| formula | space group | theory | shear-wave speed [km/s] | Debye characteristic temperature [K] |
|---|---|---|---|---|
| 1T-CrTe2 | P-3m1 | DFT-r2SCAN | 1.42 | 151 |